{"compound": "reaction Ir(SiH3)(CO)2(g) + e⁻ → Ir(CO)2(g) + SiH3⁻(g)", "method": "ωB97M-V//ωB97X-D3(BJ)", "remark": "not checked against measurements; includes a large, rough spin-orbit shift", "thermochemical threshold E_th(0 K) [eV]": 1.25}